Simulation summary

At the r²SCANh level, orthorhombic Sr4V2O21Se6 (Fdd2) shows a formation energy of -1.92 eV/atom.

At the r²SCAN+D3 level, orthorhombic MgCs2Ge3Se8 (P212121) shows a formation energy of -0.85 eV/atom.

According to rev-vdW-DF2, L12 Ni3Fe has a formation energy of -0.09 eV/atom.

At the vdW-DF2 level, CsCu2I3 (Cmcm) shows a formation energy of -0.70 eV/atom.

At the BLYP level, tetragonal PbO (P4/nmm) (remark: it relaxed far from the starting structure) shows a formation energy of -1.22 eV/atom. In experiments on it, the formation enthalpy is -217.3 kJ/mol (litharge, 298 K).

According to optB88-vdW, Ag2Nb(S2)(P2S6) (Pnma) has a formation energy of -0.42 eV/atom.

According to PBE0, orthorhombic FeLuO3 (Pnma) has a formation energy of -2.73 eV/atom.

At the revPBE level, alpha-IrV shows a formation energy of -0.53 eV/atom.

According to r²SCAN, tetragonal AgZr2 (I4/mmm) has a formation energy of -0.10 eV/atom.

At the r²SCAN+D3 level, chalcopyrite SnCdAs2 shows a formation energy of -0.19 eV/atom. Measurements on it find a formation enthalpy of -60.7 kJ/mol.

According to HSE, thenardite-type Cd2SiO4 has a formation energy of -1.91 eV/atom.

At the AM05 level, CaCl2-type CaBr2 (Pnnm) shows a formation energy of -2.00 eV/atom. Measurements on it find a formation enthalpy of -672.4 kJ/mol (orthorhombic, 298 K).